DFT-r2SCAN predicts that the (100) surface of WCrSi4 [C2/m] (15.3 Å film) (remark: doubtful) has a surface energy γ of 2.49 J/m2.
MACE-MPA-0 (machine-learned potential) gives the (001) surface of W2Mo5 [C2/m] (5.2 Å film) a surface energy γ of 3.32 J/m2.
PET-OMat-S (machine-learned potential) predicts that a (100)-oriented ZnCu$_{6}$ surface [C2/m] (5.1 Å thick film) has a surface energy γ of 1.64 J/m2.
PET-OMat-S (machine-learned potential) gives a (0001)-oriented AuMg$_{3}$ surface [P-3c1] (4.3 Å thick film) a surface energy γ of 0.74 J/m2.
MACE-MPA-0 (machine-learned potential) predicts that a (110)-oriented AuRb surface [Pm-3m] (11.9 Å thick film) has a surface energy γ of 0.17 J/m2.
DFT-PBE gives a (11-20)-oriented rosiaite-type CaSb$_{2}$O$_{6}$ surface (8.0 Å thick film) a surface energy γ of 1.20 J/m2.
DFT-PBEsol gives a (110)-oriented Cd$_{3}$Se$_{2}$Te surface [Cmc2$_{1}$] (13.0 Å thick film) a surface energy γ of 0.26 J/m2.
DFT-PBEsol gives the (0001) surface of hcp Au [P63/mmc] (7.3 Å film) a surface energy γ of 0.94 J/m2. Experimentally, Au (Fm-3m) has a mean surface energy of 1.4 J/m² (solid-vapor).
PET-OMAD-S (machine-learned potential) predicts that a (100)-oriented ZnO surface [P4$_{2}$/mnm] (11.2 Å thick film) has a surface energy γ of 0.66 J/m2.
DFT-r2SCAN predicts that a (010)-oriented CuRuBC surface [Amm2] (3.5 Å thick film) (remark: doubtful: it includes the strain energy of another functional's geometry) has a surface energy γ of 1.80 J/m2.
PET-OMat-S (machine-learned potential) predicts that a (11-20)-oriented ordered In$_{0.5}$Al$_{0.5}$P$_{0.5}$As$_{0.5}$ surface [P3m1] (4.1 Å thick film) has a surface energy γ of 0.49 J/m2.
DFT-PBE predicts that a (110)-oriented Si$_{2}$N$_{2}$O surface [Cmc2$_{1}$] (14.1 Å thick film) (remark: doubtful: it includes the strain energy of another functional's geometry) has a surface energy γ of 1.80 J/m2.